HSE predicts that In-site Hg (12-fold site) in LaFeIn5 intermetallic [P4/mmm, no. 123] (on 1 of 20 sublattice sites) (remark: not the ground state; doubtful: the cells may be in different spin or electronic states, so their differences needn't come from the stated change) has a near-Fermi-level density of states (DOS, window half-width ≈ 0.4 eV) of 0.413 states/eV per atom, a DOS spin polarization near EF of -4.32 %, a total magnetization of the cell of 10.2 μ_B and a largest atomic spin magnetic moment of 2.972 μ_B.